{"compound": "HfO2", "space_group": "Pca21", "system": "Sr on Hf's site next to a vacancy of O", "method": "DFT-r2SCAN", "metastable (+/0) donor level above the valence band [eV]": 0.02, "metastable (2-/3-) triple acceptor level above the valence band [eV]": 4.82, "metastable (3-/4-) transition level above the valence band [eV]": 4.67}